Calculated properties

Crystal; Case; Theory; Remark; Nuclear quadrupole coupling constant C_Q of ¹⁷O [MHz]; EFG asymmetry parameter η
amorphous InGaZnO4 of low density (5.53 g/cm³); "O atom (bonded to 1 In and 2 Ga; 3.79 Å from the defect) at an O vacancy holding one H (charge +1; as H on metal; the missing O was bonded to 2 In, 1 Ga and 1 Zn; nearest metals Ga at 1.7 Å, Zn at 2.0 Å, In at 2.6 Å, In at 2.9 Å and Ga at 3.2 Å)"; DFT-r2SCAN; "such values missed their lab check; a learned potential made the glass"; 5.52; 0.76